{"formula": "AlMe2Cl adsorbed on amorphous SiO2 with 4.1 F per nm²", "case": "adsorbed as the whole molecule, 0.69 per square nanometre", "xc": "RPA@PBEsol//r²SCAN+rVV10", "remark": "not checked against measurements; one small patch, and a learned potential made the glass; counts from the monomer, though the vapour can be largely dimers; the surface is metastable, as it has a lower form; at best metastable, as a reacted form is lower in r2SCAN+rVV10", "ΔE_ads (negative means binding) [eV]": -0.49}
{"formula": "an isolated pair of neutral N and Cd atoms", "case": "lowest electronic state found, positive if the Cd end is positive", "xc": "scalar-relativistic r²SCAN", "dipole moment at R = 1.6 Å [D]": 3.57, "dipole moment at R = 1.8 Å [D]": 0.82, "dipole moment at R = 2 Å [D]": 1.08, "dipole moment at R = 2.2 Å [D]": 1.19}
{"formula": "the reaction Si2Cl6* → 2 SiCl3* on Si-terminated IrSi(011) (axes b < a < c)", "xc": "optB88-vdW//rev-vdW-DF2", "remark": "not checked against measurements", "surface reaction energy ΔE, each adsorbate in its own cell [eV]": -2.31}
{"formula": "a-InGaZnO (In:Ga:Zn = 1:3:6)", "case": "Ga atom (neighbours O at 1.82, 1.83, 1.90 and 1.91 Å; nearest metal Zn at 2.70 Å; 5.14 Å from the defect) at an O vacancy (charge +1; the missing O was bonded to 1 In and 2 Zn; nearest metals In at 2.0 Å, Zn at 2.5 Å, Zn at 2.9 Å, Zn at 2.9 Å and Zn at 3.0 Å)", "xc": "LAK on r²SCAN geometries", "remark": "a learned potential made the glass; it may ionize in a larger cell; this form is never the stable one in HSE06", "s-orbital spin population in the atom's PAW sphere [electrons]": 0.003, "spin-up minus spin-down p occupancy of the atom's PAW sphere [electrons]": 0.003, "net spin of d character in the atom's projector augmented-wave sphere [electrons]": 0.001}
{"formula": "gaseous GaMe2(OCH2CF3)", "case": "name: dimethyl(2,2,2-trifluoroethoxo)gallium", "xc": "binary-encounter-Bethe (BEB) theory on Hartree-Fock orbitals with an ωB97M-V threshold", "remark": "not checked against measurements", "electron-impact total ionization cross section (TICS) at 100 eV [Å²]": 15.9, "electron-impact total ionization cross section (TICS) at 200 eV [Å²]": 13.8, "electron-impact total ionization cross section (TICS) at 500 eV [Å²]": 8.79, "electron-impact total ionization cross section (TICS) at 1000 eV [Å²]": 5.55}
{"formula": "gas-phase reaction SbH3 + H2O → SbH2(OH) + H2", "xc": "transition-state theory on PBE0-D3(BJ)", "remark": "not checked against measurements; the barrier from the reactants' complex may be much higher", "log10 of the rate per molecule in s⁻¹ at a co-reactant partial pressure of 100 Pa and 200 °C": -14.6, "log10 of the rate per molecule in s⁻¹ at a co-reactant partial pressure of 100 Pa and 300 °C": -11.4, "log10 of the rate per molecule in s⁻¹ at a co-reactant partial pressure of 100 Pa and 400 °C": -9.2}
{"formula": "cubic carbon", "sg": "#227", "case": "arsenic-nitrogen pair (AsC–NC), charge 0, Cs symmetry, local vibrational mode: the only one found about its light atoms", "xc": "RPBE at r²SCAN's lattice", "remark": "further local modes may be missing", "harm. freq. [cm^-1]": 1468}
{"formula": "In₂O₃ in the amorphous state", "case": "In atom (with a share of the trapped electrons; neighbours O at 2.12, 2.17, 2.20 and 2.26 Å; nearest metal In at 3.04 Å; 4.05 Å from the defect) at interstitial H (charge -1; as a hydroxyl; nearest metals In at 2.6 Å, In at 2.7 Å, In at 2.8 Å, In at 2.9 Å and In at 2.9 Å)", "xc": "LAK ΔSCF on r²SCAN geometries", "remark": "not checked against measurements; a learned potential made the glass; it may ionize in a larger cell; metals trap two of the electrons, and in HSE06 such forms are almost never as stable as charge +1; includes a lasting rearrangement of the glass; without the cell's charged background, about 0.2 eV higher per unit of positive charge", "In 3d core-level shift (CLS) from the mean In binding energy in the pristine film [eV]": -0.58}